Compound	Functional	Remark	log10 of an upper limit on the rate constant (cm³ molecule⁻¹ s⁻¹) at 100 °C in the high-pressure limit	log10 of an upper limit on the rate constant (cm³ molecule⁻¹ s⁻¹) at 200 °C in the high-pressure limit	log10 of an upper limit on the rate constant (cm³ molecule⁻¹ s⁻¹) at 300 °C in the high-pressure limit	log10 of an upper limit on the rate constant (cm³ molecule⁻¹ s⁻¹) at 400 °C in the high-pressure limit
gas-phase protolysis ScCp2Cl + HI → ScCp2I + HCl	collision-limit rate theory on PBE0-D3(BJ)//ωB97X-D3(BJ)	the same calculation in ωB97M-V missed its lab check on rates; no saddle was found, and the real rate may be far lower	-9.9	-9.9	-9.8	-9.8
gas-phase WOF4 + CH3C(O)OH ⟶ WO(CH3C(O)O)F3 + HF	collision-limit rate theory on PBE0-D3(BJ)//ωB97X-D3(BJ)	the same calculation in ωB97M-V missed its lab check on rates; no saddle was found, and the real rate may be far lower; a second search found a slower path, over a saddle	-11.5	-11.3	-11.1	-11.0
gas-phase reaction Ti(CH3O)3Br + CH3OH → Ti(CH3O)4 + HBr	collision-limit rate theory on PBE0-D3(BJ)//ωB97X-D3(BJ)	the same calculation in ωB97M-V missed its lab check on rates; no saddle was found, and the real rate may be far lower; a second search found a slower path, over a saddle	-15.6	-14.4	-13.7	-13.1
ligand redistribution WH2(O)Cl2(g) + BH3(g) → WH3(O)Cl(g) + BH2Cl(g)	collision-limit rate theory on CCSD(T)//ωB97X-D3(BJ)	not checked against measurements; no saddle was found, and the real rate may be far lower	-9.4	-9.3	-9.3	-9.2
gas-phase insertion reaction of SiF2 with HfI4 giving Hf(SiF2I)I3	collision-limit rate theory on PBE0-D3(BJ)//ωB97X-D3(BJ)	the same calculation in ωB97M-V missed its lab check on rates; no saddle was found, and the real rate may be far lower; may be far slower at low pressure; the bond is only partly broken in the product	-9.5	-9.5	-9.5	-9.8
gas-phase reaction ReCl5 + HCOOH → Re(HCOO)Cl4 + HCl	collision-limit rate theory on r²SCAN-D4//ωB97X-D3(BJ)	the same calculation in ωB97M-V missed its lab check on rates; no saddle was found, and the real rate may be far lower; strong spin-orbit coupling is left out	-10.0	-10.1	-10.2	-10.2
ligand redistribution Sc(C2H5)2Br(g) + Zn(C2H5)2(g) → Sc(C2H5)3(g) + Zn(C2H5)Br(g)	collision-limit rate theory on ωB97M-V//ωB97X-D3(BJ)	not checked against measurements; no saddle was found, and the real rate may be far lower	-19.1	-17.0	-15.6	-14.6
gas-phase reaction Sc(NH2)Cl2 + NH3 → Sc(NH2)2Cl + HCl	collision-limit rate theory on CCSD(T)//ωB97X-D3(BJ)	the same calculation in ωB97M-V missed its lab check on rates; no saddle was found, and the real rate may be far lower; the pair may be trapped as a complex	-24.2	-21.0	-18.8	-17.3